Calculations on a neutral $\mathrm{Ni_{Si}}$ center in NiSi$_{2}$ (Fm$\bar{3}$m, no. 225) (Ni-rich limit, 24-atom supercell) with DFT-PBE yield a formation energy of -0.81 eV.
With DFT-PBEsol, we obtain for a neutral $\mathrm{v_{Al}}$ center (2-fold site) in Al$_{9}$Fe$_{2}$Ba (P6/mmm, no. 191) (relative to the pure elements, supercell of 24 atoms) a formation energy of 2.80 eV.
With DFT-PBEsol, we obtain for a neutral $\mathrm{v_{N}}$ center (site 2 of 2) in phenacite-type Ge$_{3}$N$_{4}$ (N-rich limit, 28-atom supercell) (remark: doubtful) a formation energy of 2.79 eV.
Calculations on a neutral $\mathrm{As_{P}}$ center in Al$_{4}$AsP$_{3}$ (P$\bar{4}$3m, no. 215) (relative to the pure elements, supercell of 32 atoms) with DFT-PBEsol yield a formation energy of 0.31 eV.
With rev-vdW-DF2, we obtain for a neutral $\mathrm{Al_{In}}$ center in AlInN$_{2}$ (I$\bar{4}$2d, no. 122) (relative to the pure elements, supercell of 32 atoms) (remark: doubtful: it includes the strain energy of another functional's geometry) a formation energy of -2.89 eV.
With DFT-PBE, we obtain for a neutral $\mathrm{Li_{i}}$ center in B$_{4}$NP$_{3}$ (Pmm2, no. 25) (relative to the pure elements, supercell of 32 atoms) a formation energy of 2.24 eV.
Calculations on a neutral $\mathrm{v_{C}}$ center in NbC (I4/mmm, no. 139) (+1.6% biaxial (001) strain, 32-atom supercell, C-rich conditions) with DFT-PBEsol yield a formation energy of 0.23 eV.
With rev-vdW-DF2, we obtain for a neutral missing Te atom (next to 3 Nb) in hexagonal NbWTe4 (P-6m2, No. 187) (24-site supercell, all Δμ = 0 relative to the elemental phases) a formation energy of 2.08 eV.
Calculations on a neutral $\mathrm{v_{Ta}}$ center in Ta$_{2}$O$_{5}$ (Cmmm, no. 65) (O-rich limit, 28-atom supercell) with DFT-PBEsol yield a formation energy of 3.41 eV.
Calculations on a neutral In-on-Ga antisite in InGaS2 (R3m) (28-atom cell, from the pure elements) with PET-MAD-S 1.6+D3(BJ) (machine-learned potential) yield a formation energy of -0.01 eV.
With DFT (LDA), we obtain for a neutral $\mathrm{v_{N}}$ center (next to 5 Ta) in NbTaN$_{2}$ (Pm, no. 6) (relative to the pure elements, supercell of 24 atoms) (remark: doubtful: it includes the strain energy of another functional's geometry) a formation energy of 4.88 eV.
With rSCAN, we obtain for a neutral $\mathrm{Zr_{Ti}}$ center (site 2 of 2) in Ti$_{2}$ZrHfO$_{8}$ (P2, no. 3) (relative to the pure elements, supercell of 24 atoms) (remark: doubtful: it includes the strain energy of another functional's geometry) a formation energy of -1.32 eV.